- cobalt(II) sulfide (space group P6$_3$/mmc), at a pressure of 2 GPa: DFT (PBEsol) lattice constant a 3.299 Å, lattice constant c 5.025 Å, density 6.381 g/cm³, mean distance to the nearest neighbour 2.282 Å, mean distance from the S site to its 6 nearest neighbours 2.282 Å [experiment: CoS (P63/mmc) at ambient pressure: density 5.95 g/cm³; CoS (β hP4, P63/mmc) at ambient pressure: a = 3.38 Å]